First-principles data

Compound	Space group	Case	Theory	Remark	Result
CH₃CH₂O adsorbed on Ir(111) already carrying 2.9 PF₃ adsorbates per square nanometre	-	supercell area of 1.03 nm²	rev-vdW-DF2	-	shortest O-Ir distance (adsorbate O, surface Ir) 2.15 Å; carbon–hydrogen bond length in the adsorbate 1.10 Å; carbon–carbon bond length in the adsorbate 1.51 Å; carbon–oxygen bond length in the adsorbate 1.46 Å
AlN	-	(Zr_Al + Zr_Al) complex, charge +1, spin 1/2, about Cs symmetry, nucleus: Al with 4 N at 1.86 to 1.90 Å, 3.15 Å from the atom with the most spin, mean of 2 alike	r2SCAN on HSE06 geometries	-	²⁷Al CQ -3.79 MHz; atomic spin population (Voronoi partitioning) 0.004 electrons
bare β-Ga2O3(010)	-	Cl atom (bonded to O of the surface) of reacted Cl2 (split into Cl (on O) and Cl (on Ga)), coverage 0.73 per nm²	HSE06 ΔSCF on r2SCAN+rVV10 geometries	its lab check passed, but had no case like this; the surface is metastable, as it has a lower form; other products may be lower; less sure, as electrons probably drifted into a level that the hole pulls down	EB(Cl 2p3/2) (adsorbate-free surface E_vac = 0, calibrated to one experimental line) 207.50 eV
AlNi₃	Pm-3m, cubic	nickel atoms randomly occupying aluminum lattice sites, defect site fraction 5.8/100 overall, 23% on Al sites, FM initial guess, static ions, mean over x, y and z	r2SCAN + Kubo-Greenwood on PBEsol geometries	the extrapolation to zero broadening is over 20% unsure; spin-orbit coupling, which is left out, would probably raise it; functionals differ widely on it; any ferromagnetism of this host is weak, and may not be real; this functional tends to overestimate metals' moments	spin-up residual resistivity (spin parallel to the initial moments) 33 μΩ·cm; residual resistivity ρ_↓ of the spin channel antiparallel to the initial magnetic moments 120 μΩ·cm